With r²SCAN ΔSCF on HSE06 geometries, we obtain for a Si atom (bonded to 1 H at 1.50 Å, 1 N at 1.75 Å and 2 Si at 2.33 to 2.35 Å; bonded to the added H; 1.3 Å into the Si from the interface) at a regular Si-Si bond with added 2 H (charge 0; 1.3 Å into the Si from the interface) in a stack of nitrided SiO2/Si(001) (remark: atoms' shifts narrowly missed their lab check; one small model of the interface; the frozen core made Si's shifts 12% too large in test molecules) a defect-induced shift in the Si 2p binding energy of the same atom of 0.02 eV.
With HSE06 ΔSCF, we obtain for a Si atom (bonded to 1 H at 1.46 Å and 3 C at 1.88 to 1.90 Å; 0.8 Å into the 4H-SiC from the interface at the Si face (0001) of 4H-SiC) in a stack of SiO2 on polar 4H-SiC surfaces (remark: atoms' shifts narrowly missed their lab check; one small model of the interface; the frozen core made Si's shifts 12% too large in test molecules) a ΔEB(Si 2p) referenced to the average line position inside the 4H-SiC layer of -0.26 eV.